Simulation summary

According to optB88-vdW, Hf2 S5 Se1 Ti1 (space group P1) (remark: doubtful: it includes the strain energy of another functional's geometry) has an energy of mixing from Hf2TiSe6 and Hf2TiS6 in the R-3 structure of 1.133 meV/atom.